{"formula": "Ti5Si3", "sg": "P63/mcm", "case": "(0001) slab, Mn5Si3-type structure, 15.3 Å slab, relaxed in the 1×1 cell, cut between atomic planes 1.28 Å apart, with Ti outermost on one side and Ti and Si on the other, on the side cut with Ti and Si outermost, for the Ti atom 0.18 Å below the outermost atom", "xc": "r2SCAN", "remark": "r2SCAN probably overstates the clean faces' magnetism", "outward displacement from the ideal bulk position [Å]": -0.17, "in-plane displacement from the bulk position [Å]": 0.00, "net Bader charge [e]": 1.08, "minimum Ti-Si distance [Å]": 2.541, "on-site magnetic moment m [μ_B]": 0.32}
{"formula": "RuAl", "sg": "Pm-3m", "case": "kink in the [1-11]-oriented step on the (110) surface, unreconstructed, from the vicinal (6 5 -2) surface with kinks 8.6 Å apart and terraces 8.0 Å wide, the sort of kink that has 0.5 fewer Al atoms than the crystal and its terraces would have, for the Al atom with 12 neighbours within 3.09 Å", "xc": "PBEsol", "displacement Δz from the ideal bulk site along the outward normal of the vicinal surface [Å]": 0.03, "average bond length change relative to bulk [%]": 0.0}